Within DFT-r2SCAN, an O atom (bonded to 1 Ga and 2 Zn; 3.36 Å from the defect) at an O vacancy (charge 0; the missing O was bonded to 1 In, 1 Ga and 1 Zn; nearest metals Ga at 1.5 Å, Zn at 1.8 Å, In at 1.8 Å, In at 3.4 Å and Zn at 3.4 Å) in amorphous InGaZnO<sub>4</sub> cooled from the melt at 3 K/ps (remark: not checked against measurements; a learned potential made the glass; with the core hole its sign may differ) is found to have an initial-state O 1s binding-energy shift (relative to its element's mean in the defect-free film) of -0.45 eV and an initial-state O 1s binding-energy shift (relative to the same atom without the defect) of -0.19 eV.